DFT results

Task: estimate the DFT (r2SCAN) result for a substitutional Bi impurity at the Ca site (Bi_Ca) in CaCuSb (space group #194) (1-in-8 replacement).
Answer: density of electronic states g(E) within roughly 0.4 eV on either side of the Fermi level 0.229 states/eV per atom

Q: What does r²SCAN+D3(BJ) give for Zn substituting for Au in A15 V3Au (space group Pm-3n) (1 in 8)?
A: The energy of substitution is -0.1 eV.

Q: What does DFT (r2SCAN) give for Ta₂RuNiSn₂ (space group #122)?
A: The electron effective mass m* is 0.65 m₀.

Q: What does DFT (LDA) give for BaCaAsF (1 0 1) (space group #129) (slab thickness = 8.4 Å) (remark: doubtful: it includes the strain energy of another functional's geometry)?
A: The surface energy is 0.6 J/m^2.